## KSn(SO$_{4}$)F (space group P$\bar{1}$, No. 2)
r2SCAN+rVV10 results
enthalpy of formation: -2.0 eV/atom

## KBN (space group P$\bar{6}$, No. 174)
r2SCAN results
enthalpy of formation: -0.9 eV/atom

## ZrTi$_{3}$Hg$_{5}$ (space group I4mm, No. 107)
r2SCAN+rVV10 results
enthalpy of formation: -0.2 eV/atom

## ZrSn2S6 (space group C2/m)
r2SCAN results
enthalpy of formation: -0.9 eV/atom

## LiMoF4 (space group Cmmm)
r2SCAN+U results
enthalpy of formation: -2.9 eV/atom

## AgBr (space group Cmcm, No. 63)
vdW-DF-cx results
enthalpy of formation: -0.3 eV/atom
experiment: AgBr (Fm-3m): formation enthalpy -99.5 kJ/mol (298 K)

## SrTeO$_{3}$ (space group P1, No. 1), spin-unpolarized
r2SCAN results
enthalpy of formation: -2.1 eV/atom

## Ni₄NdAs₃ (space group P4/mmm, No. 123)
r2SCAN results
enthalpy of formation: -0.6 eV/atom

## alpha-SnSe
rev-vdW-DF2 results
enthalpy of formation: -0.5 eV/atom
experiment: formation enthalpy -91 kJ/mol

## SrPbBrCl3 (space group Pmn21)
r2SCAN+rVV10 results
enthalpy of formation: -2.1 eV/atom

## K$_{2}$YbH$_{2}$F$_{2}$ (space group I4/mmm, No. 139)
r2SCAN+rVV10 results
enthalpy of formation: -1.9 eV/atom

## ErMgIn (space group P-62m)
r2SCAN results
enthalpy of formation: -0.5 eV/atom

## Tl3PbBr5 (space group P212121)
r2SCAN+rVV10 results
enthalpy of formation: -1.0 eV/atom

## YRuP (space group P4/nmm)
PBEsol results
enthalpy of formation: -1.1 eV/atom

## BaIF (space group Pnma)
r2SCAN results
enthalpy of formation: -3.2 eV/atom

## Os$_{2}$Be$_{7}$Si$_{2}$B (space group R3m, No. 160)
r2SCAN results
enthalpy of formation: -0.3 eV/atom